First-principles data

compound	case	functional	remark	electric quadrupole coupling constant C_Q of the ²H nucleus [MHz]	η (EFG)
a-InGaZnO4 model prepared by cooling at 3 K/ps	H atom (of a hydroxyl; nearest O at 0.971 and 1.84 Å; its O has Zn at 1.94 Å (which has 5 O), In at 2.41 Å (5 O)) at interstitial H (charge -1; as a hydroxyl; nearest metals Zn at 2.3 Å, Ga at 2.3 Å, In at 2.5 Å, Ga at 2.8 Å and In at 2.8 Å)	HSE06 on r2SCAN geometries	such values missed their lab check, which had only other elements; a learned potential made the glass; it may ionize in a larger cell; metals trap two of the electrons, and in HSE06 such forms are almost never as stable as charge +1	0.279	0.03